We ran r2SCAN+rVV10 on the ligand transfer F* + SiFCl3 → Cl* + SiF2Cl2, which hands Cl to a top Al atom (originally bonded to 3 O and 3 F) on fluorinated α-Al2O3(0001), with 15.3 F per nm² (1.37 nm² cell) and found that its ZPVE correction to the activation barrier from the adsorbed state is -0.04 eV, its zero-point contribution to the energy of the transition state above the separated reactants is -0.04 eV and its zero-point energy correction to the pre-reaction adsorption energy is 0 eV.

We ran r2SCAN on a Ga atom (bonded to 4 O; 3.73 Å from the defect) at an O vacancy holding one H (charge -1; as H on metal; the missing O was bonded to 1 In, 1 Ga and 1 Zn; nearest metals Ga at 1.5 Å, In at 1.8 Å, Zn at 2.1 Å, In at 3.6 Å and In at 3.6 Å) in amorphous mixed oxide of indium, gallium and zinc in the atomic proportions 2:1:1 (remark: such values missed their lab check; a learned potential made the glass; it may ionize in a larger cell; metals trap two of the electrons, and in HSE06 such forms are almost never as stable as charge +1) and found that its C_Q(⁷¹Ga) is -16.2 MHz and its η$_Q$ is 0.55.

We ran TASK on r2SCAN geometries on Fd-3m diamond containing 1.4×10²¹ cm⁻³ of substitutional Sb (0.781% of all C sites) (periodic array of neutral dopants, at the undoped r2SCAN lattice, no spin-orbit coupling) (remark: not checked against measurements) and found that its energy of the lowest split conduction-band-edge level in the doped crystal relative to the undoped edge is -0.168 eV, its lowest-sublevel spectral weight of the split conduction band minimum (CBM) is 52 %, its doping-induced shift of the second-lowest level of the split conduction band edge is -0.037 eV and its spectral weight of the second-lowest level of the split conduction band edge is 44 %.

We ran transition-state theory on rev-vdW-DF2//r2SCAN+rVV10 on the ligand transfer F* + SiCl3(CH3) → Cl* + SiFCl2(CH3), which hands Cl to a top In atom (originally bonded to 3 O and 3 F) on fluorinated bixbyite In2O3(111), with 3.4 F per nm² (1.78 nm² cell) (remark: r2SCAN+rVV10 missed its lab check on barriers) and found that its log10 of the reaction rate per free site (s⁻¹) from the gas at 1 Torr and 150 °C is -6.6, its log10 of the reaction rate per free site (s⁻¹) from the gas at 1 Torr and 250 °C is -5.3 and its log10 of the reaction rate per free site (s⁻¹) from the gas at 1 Torr and 350 °C is -4.4.

We ran HSE06 on an aluminum-on-gallium substitution paired with an iron-on-gallium substitution in monoclinic Ga$_2$O$_3$ (charge 0, spin 5/2, on the Ga site with 6 O at a mean 2.00 Å and the Ga site with 6 O at a mean 2.00 Å, about C1 symmetry, nucleus: O with 1 Ga at 1.84 Å, 1 Al at 1.89 Å and 1 Fe at 1.96 Å, 1.96 Å from the atom with the most spin) and found that its isotropic ¹⁷O hyperfine constant A$_{iso}$ is -12.9 MHz, its ¹⁷O dipolar hyperfine coupling T (A∥ = a$_{iso}$ + 2T) is -2.60 MHz, its ¹⁷O quadrupole coupling constant is 3.96 MHz, its quadrupolar asymmetry parameter η$_Q$ is 0.86, its integrated spin magnetization in the atom's Voronoi volume is 0.139 electrons and its s-projected spin magnetization within the atom's PAW sphere is 0.008 electrons.

We ran r2SCAN on HSE06 geometries on Mg on Si's site next to Si on N's site in beta-Si3N4 [P63/m] (charge 0, spin 1/2, on the N site with 3 Si at a mean 1.73 Å, about Cs symmetry, nucleus: Mg with 3 N at 2.12 to 2.18 Å and 1 Si at 2.45 Å, part of the defect, 2.53 Å from the atom with the most spin) and found that its e²qQ/h for ²⁵Mg is -17.2 MHz and its integrated spin magnetization in the atom's Voronoi volume is 0.133 electrons.

We ran RPBE on rescaled r2SCAN geometries on an excess chlorine atom in a-Ru$_{80}$P$_{20}$ (in one cell, at the highest saddle of the easiest endless path, with nearby atoms Ru 2.25, Ru 2.27, Ru 2.29, Ru 2.37 Å away, without zero-point energy) (remark: not checked against measurements; a site's energy may be too low, if the glass itself settled; a most stable site has a host atom moved to another place, and a lower one may have been missed; for H in metallic glasses such barriers are mostly above the measured ones; a learned potential made the glass) and found that its energy barrier to diffusion E$_{diff}$ is 1.92 eV.

We ran HSE06 on a nitrogen-on-oxygen substitution in cubic Sc$_2$O$_3$ [Ia$\bar{3}$] (net spin 1 μB at charge +4 and 2 μB at charge +3, in a metastable form at charge +3) (remark: it has rearranged away from the named sites; one charge is never the lowest (negative U); a lower electronic state was found; such barriers missed their lab check, and real ones can be far lower) and found that its Marcus activation energy for electron capture by the defect in charge state +4 is 0.30 eV, its classical h⁺ capture barrier (CCD curve crossing, q$_{initial}$ = +3) is 1.15 eV and its Marcus-theory energy barrier to hole capture, initial charge +3 is 1.05 eV.